Calculated properties

Task: estimate the r²SCAN result for Al4N3P (space group No. 6).
Answer: lattice constant a 5.288 angstrom, lattice parameter b 3.278 angstrom and unit-cell edge length c 5.756 angstrom

Task: estimate the r²SCAN+rVV10 result for Zr5Sb3 (space group P63/mcm).
Answer: density of states within about 0.4 eV of the Fermi energy 0.803 states/eV per atom

Q: What does r²SCAN give for CdFeGe2O6 (space group C2/c)?
A: The density of states within about 0.4 eV of the Fermi energy is 0.130 states/eV per atom, the spin polarisation near the Fermi level is -85.76 % and the maximum site-projected spin moment is 3.712 μB.

Task: estimate the PBEsol+DMFT result for a thin film exposing the (11-20) face of CuRu (~8 Å thick, outermost Ru replaced by Ir) (remark: doubtful: differences from other cells or methods may come from unequal k-meshes, smearings or other settings).
Answer: mass enhancement m*/m 1.209

Q: What does r²SCAN give for a (100) film of YMnSiN (about 7 Å thick (on the ordered crystal's own axes), with Co for the outermost Mn)?
A: The magnetic moment per atom is 0.36 μB/atom.

Task: estimate the r²SCAN result for ordered Ti2TaMo0.5W0.5Al8 (space group No. 6).
Answer: formation energy -0.33 eV/atom

Q: What does GGA-PBEsol give for C substituting for S in TiS2 (space group I41/amd) (1 in 16)?
A: The lattice constant a is 6.718 angstrom, the unit-cell edge length c is 9.709 angstrom, the mean distance between the dopant and its 3 nearest neighbours is 1.959 angstrom and the lattice volume change on a per-atom basis is -1.498 %.

Q: What does HSE give for the Cu_Nb defect in InNb3 (space group No. 223) (1 of 24 replaced)?
A: The density of states within about 0.4 eV of the Fermi energy is 0.772 states/eV per atom.

Task: estimate the r²SCAN+rVV10 result for Al4Cu2Ni3Pt (space group No. 156).
Answer: volume per atom 13.6 Å^3/atom

Q: What does r²SCAN give for the Ca_Mg defect in Rh6WMg (space group No. 123) (1 of 4 replaced)?
A: The density of states within about 0.4 eV of the Fermi energy is 0.807 states/eV per atom.

Q: What does r²SCAN give for the Nb_Ti defect in Pd9FeTi2 (space group No. 123) (1 of 8 replaced)?
A: The substitution energy is 0.82 eV.

Task: estimate the HSE result for a neutral Ta-on-As antisite (5-fold site) in TaAs2 (space group C2/m) (36-atom cell, As-rich) (remark: doubtful: it includes the strain energy of another functional's geometry).
Answer: energy of formation 5.22 eV

Task: estimate the r²SCAN+D3(BJ) result for the (110) surface of Ca2Ti3O8 (space group C2/m) (10.4 Å film).
Answer: EA 2.93 eV

Task: estimate the r²SCAN+SOC result for the Mn2ErSi2(100) surface (space group No. 139) (3.8 Å thick layer) (remark: doubtful).
Answer: density of states within about 0.2 eV of the Fermi energy 0.762 states/eV per atom

Task: estimate the HSE06+D3 result for a two-dimensional crystal of ordered MoS0.5SeTe0.5 (space group No. 12) (2 layers thick).
Answer: average nearest-neighbor distance 2.479 angstrom, thickness t measured between outermost atomic centres 10.45 angstrom and average spacing between neighboring layers 6.979 angstrom

Q: What does optB88-vdW give for a substitutional bismuth impurity at the iridium site in rhombohedral calcium iridium oxide (Ca4IrO6) (space group R-3c, No. 167) (1 in 4) (remark: doubtful: it includes the strain energy of another functional's geometry)?
A: The substitution energy is 1.80 eV.

Q: What does GGA-PBEsol give for the Cu_Al defect in D0c AlPt3 (1 of 8 replaced)?
A: The substitution energy is 2.82 eV.

Task: estimate the GGA-PBEsol result for the neutral V_Al defect in Al2SrS4 (space group No. 66) (28-atom host supercell) (remark: doubtful).
Answer: total spin moment m_s of the cell 0.426 μB and maximum site-projected spin moment 0.087 μB

Q: What does HSE give for a thin film exposing the (101) face of In2Pt (~11 Å thick, outermost In replaced by Al)?
A: The work function is 4.45 eV.

Task: estimate the r²SCAN result for the Bi_Au defect in AuCa2N (space group No. 63) (25% Bi doping) (remark: doubtful: the cells may differ in a second way, such as a distortion that only some of them made, so their differences needn't come from the stated change).
Answer: lattice constant a 3.509 angstrom, lattice parameter b 18.72 angstrom, unit-cell edge length c 5.006 angstrom and mean distance between the dopant and its 13 nearest neighbours 3.381 angstrom

Q: What does r²SCAN+SOC give for BiPd4BaP2 (space group No. 123)?
A: The density of states within about 0.4 eV of the Fermi energy is 0.599 states/eV per atom.

Task: estimate the DD-PBE0 result for the Rh_Si defect in orthorhombic SiS2 (10% Rh doping).
Answer: calculated energy gap between occupied and unoccupied states 2.121 eV, total spin moment m_s of the cell 1 μB and maximum site-projected spin moment 0.521 μB

Task: estimate the PET-OMat-S (machine-learned potential) result for the HgS(100) surface (space group No. 59) (8.4 Å thick layer).
Answer: surface energy 0.14 J m⁻²

Task: estimate the GGA-PBEsol result for the Ti_Ta defect (next to 7 Al, 5 Cu, 1 Ta and 3 W) in Al4Cu4WTa3 (space group No. 8) (1 of 9 replaced).
Answer: substitution energy -0.02 eV

Task: estimate the TM result for the HgK2Cs2Sb2(11-20) surface (space group No. 166) (15.2 Å thick layer).
Answer: valence band maximum below the vacuum level 2.82 eV

Q: What does optPBE-vdW give for ordered Mo0.5W0.5Rh3Al2 (space group No. 139)?
A: The formation energy is -0.75 eV/atom.

Q: What does MACE-MPA-0 (machine-learned potential) give for Sc4CuAg3O8 (space group R-3m)?
A: The Voigt–Reuss–Hill shear modulus is 34.54 GPa, the modulus of elasticity (Hill average) is 94.48 GPa, the elastic modulus C11 is 187.9 GPa, the elastic modulus C12 is 66.43 GPa, the elastic modulus C13 is 72.70 GPa and the elastic modulus C33 is 293.5 GPa.

Task: estimate the r²SCAN result for the Zr_Hf defect in HfTe3 (space group No. 11) (1 of 8 replaced) (remark: doubtful: it includes the strain energy of another functional's geometry).
Answer: substitution energy -0.42 eV

Q: What does r²SCAN+rVV10 give for ZrIrPdAl (space group F-43m)?
A: The density of states within about 0.4 eV of the Fermi energy is 0.543 states/eV per atom.

Q: What does MS0 give for the (110) surface of TiNb2Ru3 (space group P4/mmm) (10.7 Å film)?
A: The work function is 4.40 eV.

Q: What does r²SCAN give for the Al_Zn defect in ordered Cs2Cd0.5Zn0.5Pb (space group No. 12) (1 of 4 replaced)?
A: The substitution energy is 0.56 eV.

Task: estimate the r²SCAN result for the ReUB4(010) surface (space group No. 65) (13.9 Å thick layer).
Answer: work function 3.09 eV